Computed values

formula & case & functional & remark & result \\
\hline
amorphous Sb28Ge10Se52S10 & - & r²SCAN+rVV10 & a learned potential made the glass; this method failed its lab check; its conductivities tend to be low & k$_{AF}$ (T = 300 K) 0.154 W/m·K; thermal diffusivity coefficient at room temperature 0.119 mm²/s \\
72.4Al$_2$O$_3$–27.6ZrO$_2$ glass (mol%) & - & r²SCAN+rVV10 & a learned potential made the glass; this method failed its lab check; its conductivities tend to be low & k$_{AF}$ (T = 300 K) 1.34 W/m·K; thermal diffusivity coefficient at room temperature 0.535 mm²/s \\
Si$_{36.36}$O$_{45.45}$N$_{18.18}$ glass & $\mathrm{Na_{i}}$ defect & HSE06 & this method failed its lab check in oxides; a learned potential made the glass; HSE06 spreads holes too much in silica; the carrier often lies away from the defect & CTL standard deviation across sites, (+1/0), relative to E$_{VBM}$ 0.92 eV \\
45.6HfO$_2$–43.3ZrO$_2$–11.1Al$_2$O$_3$ glass (mol%) & - & r²SCAN+rVV10 & a learned potential made the glass & harmonic specific heat at 500 K 0.443 kJ/(kg K); harmonic specific heat at 600 K 0.459 kJ/(kg K) \\
Si$_{0.73}$Mg$_{0.27}$O$_{1.195}$N$_{0.357}$ glass & - & r²SCAN with HSE06's shift & a learned potential made the glass & computed optical band gap (Tauc) 5.528 eV; n (λ = 633 nm) 1.647 \\
Si$_{0.51}$Ca$_{0.39}$B$_{0.1}$O$_{1.174}$N$_{0.258}$ glass & - & r²SCAN+rVV10 & a learned potential made the glass & ⟨Z*⟩ of B 1.91 e; ⟨Z*⟩ of Ca 2.37 e; ⟨Z*⟩ of N -2.08 e; ⟨Z*⟩ of O -1.82 e; ⟨Z*⟩ of Si 3.07 e \\
Si$_{45}$Te$_{55}$ glass & - & r²SCAN+rVV10 & a learned potential made the glass & harmonic specific heat at 500 K 0.290 kJ/(kg K); harmonic specific heat at 600 K 0.293 kJ/(kg K) \\
an amorphous solid of 9.2% Na2O, 10.9% K2O, 12.3% BaO, 8.1% Al2O3, 2.4% SiO2, 57.2% P2O5 by moles & - & r²SCAN+rVV10 & a learned potential made the glass & ⟨Z*⟩ of Al 2.95 e; ⟨Z*⟩ of Ba 2.69 e; ⟨Z*⟩ of K 1.23 e; ⟨Z*⟩ of Na 1.12 e; ⟨Z*⟩ of O -1.50 e; ⟨Z*⟩ of P 3.35 e \\